Computed values

ZnIn2Se4 (space group I-4) (+2% biaxial strain in the (001) plane) was studied in PET-OMAD-S (machine-learned potential), where its wavenumber of the lowest-lying optical phonon at the Brillouin zone centre (negative if imaginary) equals 67.05 1/cm.
γ-TiH (space group P42/mmc) (under biaxial strain of -1.5% in the (001) plane) was studied in GGA-PBE, where its wavenumber of the lowest-lying optical phonon at the Brillouin zone centre (negative if imaginary) equals 193.5 1/cm.
Within MACE-MPA-0 (machine-learned potential), MnCe2N2Cl2 (space group I4/mmm) is found to have a wavenumber of the lowest-lying optical phonon at the Brillouin zone centre (negative if imaginary) of 73.07 1/cm.
Hf2PbCaO6 (space group Amm2) was studied in SevenNet-0 (machine-learned potential), where its wavenumber of the lowest-lying optical phonon at the Brillouin zone centre (negative if imaginary) equals 44.49 1/cm.
Ti2Mo2Si3Ge (space group Pm) was studied in PET-OMat-S (machine-learned potential), where its wavenumber of the lowest-lying optical phonon at the Brillouin zone centre (negative if imaginary) equals 82.87 1/cm.
SiGe (space group R-3m) (+1% [11-20] uniaxial strain) was studied in Tersoff (force field), where its wavenumber of the lowest-lying optical phonon at the Brillouin zone centre (negative if imaginary) equals 124.1 1/cm.
A sheet of PbO (+1% uniaxial strain along a shortest lattice vector) was studied in SevenNet-0+D3(BJ) (machine-learned potential), where its wavenumber of the lowest-lying optical phonon at the Brillouin zone centre (negative if imaginary) equals -25.50 1/cm.
Within r²SCAN+rVV10, 2H-PbI2 (under biaxial strain of +3% in the (0001) plane) is found to have a wavenumber of the lowest-lying optical phonon at the Brillouin zone centre (negative if imaginary) of 53.30 1/cm.
rutile TiO2 (space group P42/mnm) (+3% biaxial strain in the (100) plane, other dimensions held) was studied in PET-MAD-S 1.6 (machine-learned potential), where its wavenumber of the lowest-lying optical phonon at the Brillouin zone centre (negative if imaginary) equals -229.3 1/cm.
TaSiC2 (space group P63mc) was studied in GGA-PBE, where its wavenumber of the lowest-lying optical phonon at the Brillouin zone centre (negative if imaginary) equals 65.34 1/cm.
Hg5S2Se3 (space group I-4m2) was studied in GGA-PBE, where its wavenumber of the lowest-lying optical phonon at the Brillouin zone centre (negative if imaginary) equals 18.74 1/cm.
Within rev-vdW-DF2, SbBP2 (space group P-3m1) is found to have a wavenumber of the lowest-lying optical phonon at the Brillouin zone centre (negative if imaginary) of -39.17 1/cm.